* one Cd atom on suspended single-layer 1H-MoTe2 with two vertically aligned Te vacancies, one per face: HSE06+rVV10 on r2SCAN+rVV10 geometries (remark: not checked against measurements; may not be converged; at its deepest site the atom has taken the place of one Mo, which it pushed off) trans-sheet penetration energy barrier measured from the deepest adsorption or binding site 1.16 eV
* lone lead adatom on suspended monolayer 1H-MoSe2 with a molybdenum monovacancy: RPBE on r2SCAN+rVV10 geometries (remark: not checked against measurements; leaving the opening costs more) trans-sheet penetration energy barrier measured from the deepest adsorption or binding site 1.14 eV